Calculated properties

When the titanium–strontium complex (TiHf–SrHf) in baddeleyite-type hafnium oxide (in its lowest form at each charge) is calculated with HSE06 hybrid DFT (remark: the pair may not be bound; not checked against measurements), the relaxation volume (charge -3, Fermi level at the valence band top) is 14.9 Å³ and the relaxation volume (charge -3, Fermi level at the conduction band bottom) is 14.7 Å³.